Simulation summary

Q: What does r²SCAN+D3(BJ) give for Pt2Sn2VSe10 (space group P-3m1)?
A: The density of states within about 0.4 eV of the Fermi level is 0.266 states/eV per atom, the spin polarisation near the Fermi level is 52.90 % and the largest spin moment on one atom is 1.707 μB.

Q: What does r²SCAN+rVV10 give for C substituting for N (site 4 of 4) in Mo7TiN8 (space group P-6m2) (12.5% C)?
A: The density of states within about 0.4 eV of the Fermi level is 0.431 states/eV per atom.

Q: What does DFT (PBEsol) give for Zn substituting for Sn in SnIrRuTi (space group I-4m2) (1 in 8)?
A: The density of states within about 0.4 eV of the Fermi level is 0.387 states/eV per atom.

Task: estimate the mBEEF result for the (001) surface plane of ordered Si0.5Sn0.5 (space group Pnnm) (10.6 Å film, hydrogen-capped).
Answer: ionization potential 5.1 eV